DFT-r2SCAN gives Ti<sub>2</sub>GaAs<sub>3</sub> (11-20) in P-6m2 (d<sub>slab</sub> = 5.4 Å) a near-Fermi-level density of states (DOS, window half-width ≈ 0.2 eV) of 0.415 states/eV per atom.
RPBE predicts that the (11-20) surface of hcp Pt in P63/mmc (5.5 Å film) has a near-Fermi-level density of states (DOS, window half-width ≈ 0.2 eV) of 1.864 states/eV per atom.
DFT-PBE predicts that NbTiO<sub>4</sub> (100) in I-4m2 (d<sub>slab</sub> = 3.9 Å) has a near-Fermi-level density of states (DOS, window half-width ≈ 0.2 eV) of 0.375 states/eV per atom.
DFT-r2SCAN predicts that TaWSi<sub>4</sub> (100) in C2/m (d<sub>slab</sub> = 16.0 Å) has a near-Fermi-level density of states (DOS, window half-width ≈ 0.2 eV) of 0.383 states/eV per atom.
PBE+rVV10L gives an isolated sheet of TaWS<sub>4</sub> in Pmma (2 layers thick) a near-Fermi-level density of states (DOS, window half-width ≈ 0.2 eV) of 0.436 states/eV per atom.
DFT-PBE gives the (001) surface of Hf5Te4 in I4/m (7.6 Å film) a near-Fermi-level density of states (DOS, window half-width ≈ 0.2 eV) of 0.919 states/eV per atom.
DFT-PBEsol predicts that a (0001)-oriented film of Ti (~12 Å thick, outermost Ti replaced by Ta) has a near-Fermi-level density of states (DOS, window half-width ≈ 0.2 eV) of 1.083 states/eV per atom.
DFT-PBE predicts that TiTaSi<sub>4</sub> (010) in Amm2 (d<sub>slab</sub> = 3.5 Å) has a near-Fermi-level density of states (DOS, window half-width ≈ 0.2 eV) of 0.961 states/eV per atom.
DFT-PBE gives Te (001) in Pm-3m (d<sub>slab</sub> = 12.8 Å) a near-Fermi-level density of states (DOS, window half-width ≈ 0.2 eV) of 0.572 states/eV per atom.
optB86b-vdW gives an isolated sheet of NaTiWO<sub>4</sub> in P3m1 (2 layers thick) a near-Fermi-level density of states (DOS, window half-width ≈ 0.2 eV) of 0.439 states/eV per atom, a degree of spin polarisation around E<sub>F</sub> of 40.38 % and a largest local magnetic moment (spin contribution) of 0.567 μB.
DFT-PBE predicts that the (001) surface of Mo in Im-3m (6.3 Å film) has a near-Fermi-level density of states (DOS, window half-width ≈ 0.2 eV) of 1.320 states/eV per atom.
WC gives the (111) surface of L12 Ni3Fe in Pm-3m (4.0 Å film) a near-Fermi-level density of states (DOS, window half-width ≈ 0.2 eV) of 1.137 states/eV per atom and a largest local magnetic moment (spin contribution) of 2.839 μB.
DFT-PBE gives TiMoCS (11-20) in P-6m2 (d<sub>slab</sub> = 4.8 Å) a near-Fermi-level density of states (DOS, window half-width ≈ 0.2 eV) of 0.784 states/eV per atom.
vdW-DF predicts that the (010) surface of PdNiGe2 in P21/m (3.5 Å film) (remark: doubtful) has a near-Fermi-level density of states (DOS, window half-width ≈ 0.2 eV) of 0.630 states/eV per atom.
DFT-PBE gives MoSiC<sub>2</sub> (11-20) in R3m (d<sub>slab</sub> = 4.7 Å) a near-Fermi-level density of states (DOS, window half-width ≈ 0.2 eV) of 0.394 states/eV per atom.
DFT-PBEsol predicts that Mn<sub>2</sub>CoNiP<sub>2</sub> (100) in Pmn2<sub>1</sub> (d<sub>slab</sub> = 3.4 Å) has a near-Fermi-level density of states (DOS, window half-width ≈ 0.2 eV) of 0.714 states/eV per atom, a degree of spin polarisation around E<sub>F</sub> of -11.26 % and a largest local magnetic moment (spin contribution) of 3.096 μB.
DFT-PBE predicts that WMoN (110) in Imma (d<sub>slab</sub> = 5.9 Å) has a near-Fermi-level density of states (DOS, window half-width ≈ 0.2 eV) of 0.892 states/eV per atom.
DFT-PBEsol gives ordered TiSi<sub>0.5</sub>Ge<sub>0.5</sub> (010) in Cmmm (d<sub>slab</sub> = 4.3 Å) a near-Fermi-level density of states (DOS, window half-width ≈ 0.2 eV) of 0.522 states/eV per atom.
DFT-PBEsol gives Ni<sub>3</sub>Sn<sub>2</sub>Sb<sub>2</sub> (001) in C2/m (d<sub>slab</sub> = 15.4 Å) a near-Fermi-level density of states (DOS, window half-width ≈ 0.2 eV) of 0.510 states/eV per atom.
rev-vdW-DF2 gives 1T-TiSSe in P3m1 a near-Fermi-level density of states (DOS, window half-width ≈ 0.2 eV) of 0.233 states/eV per atom and a mean Fermi speed of 3.508 10⁵ m/s.
DFT-PBEsol gives PtCrSb<sub>2</sub> (10-10) in P-3m1 (d<sub>slab</sub> = 14.3 Å) a near-Fermi-level density of states (DOS, window half-width ≈ 0.2 eV) of 0.491 states/eV per atom, a degree of spin polarisation around E<sub>F</sub> of 15.22 % and a largest local magnetic moment (spin contribution) of 2.985 μB.
DFT-PBE gives Zr (001) in Fm-3m (d<sub>slab</sub> = 9.1 Å) a near-Fermi-level density of states (DOS, window half-width ≈ 0.2 eV) of 1.972 states/eV per atom.
DFT-PBE gives Ti<sub>2</sub>CrN<sub>3</sub> in Immm a near-Fermi-level density of states (DOS, window half-width ≈ 0.2 eV) of 0.375 states/eV per atom, a degree of spin polarisation around E<sub>F</sub> of -17.24 % and a largest local magnetic moment (spin contribution) of 1.954 μB.
WC gives TiNiSi<sub>2</sub> (100) in Pmn2<sub>1</sub> (d<sub>slab</sub> = 9.5 Å) a near-Fermi-level density of states (DOS, window half-width ≈ 0.2 eV) of 0.480 states/eV per atom.